Computed values

- antimony sesquioxide (Sb₂O₃) in No. 14: optB88-vdW (remark: doubtful: it relaxed to a cell whose proportions differ from the given one's by over 8%) relative energy vs. the Pccn polymorph 34.38 meV/atom